First-principles data

Crystal  Space group  Case  Method  Remark  Highest zone-center phonon frequency [cm⁻¹]
Ti$_{5}$Pd  #65  +2% [100] uniaxial strain  r²SCAN  without LO-TO splitting  267